{"formula": "one Nb atom on free-standing monolayer 1T-PtSe2 with two Se vacancies, one in each face and as close as they can be", "xc": "HSE06+rVV10 on r2SCAN+rVV10 geometries", "remark": "not checked against measurements; may not be converged; a trap on the path costs more to leave", "cross-layer diffusion barrier starting at the landing site [eV]": 0.94}
{"formula": "GaN", "case": "Beᵢ center, charge +2, atom: Be with 3 N at 1.68 Å and 6 Ga at 2.26 to 2.60 Å, part of the defect", "xc": "r2SCAN ΔSCF", "remark": "such values missed their lab check, which had only other elements; functionals differ on Be's initial-state shifts", "Be 1s BE shift due to initial-state effects, relative to the Be-on-Ga defect at q = -1 [eV]": 2.79, "final-state screening term in ΔE_B(Be 1s) relative to Be_Ga(q = -1) [eV]": -0.03}
{"formula": "2H-MoS₂ (P63/mmc) containing 2.3×10²¹ cm⁻³ substitutional Ti_Mo defects (12.5% of Mo sites)", "case": "layered bulk, neutral dopants in a periodic supercell, undoped r2SCAN+rVV10 lattice parameters, without SOC", "xc": "r2SCAN on r2SCAN+rVV10 geometries", "remark": "not checked against measurements", "doping-induced valence band edge shift (aligned at the host cores) [eV]": 0.433, "VBM spectral weight [%]": 79, "atom-projected weight of Ti at the valence band edge E_V [%]": 14, "CBM energy of the doped crystal relative to the pristine CBM, after alignment at the host cores [eV]": 0.147, "unfolded weight at the conduction band edge E_c [%]": 89, "Ti-projected weight of the conduction-band edge [%]": 1.7}
{"formula": "cubic Cu", "sg": "Fm-3m", "case": "(100) cleavage with Ta replacing Cu atoms at the fracture plane, Ta areal density 3.92 nm⁻², i.e. 1 per 4 in-plane primitive cells, uncharged cell, interlayer spacing 1.79 Å at the cut", "xc": "RPBE on rescaled r2SCAN geometries", "remark": "not checked against measurements", "W_sep(with Ta) − W_sep(pure) per Ta atom for rigid cleavage [eV]": 0.86, "σ_max of the rigid traction–separation curve (estimated at the r²SCAN peak position) [GPa]": 20.9, "relative change in peak traction compared with the pure crystal, estimated at the r2SCAN peak opening [%]": 14.4}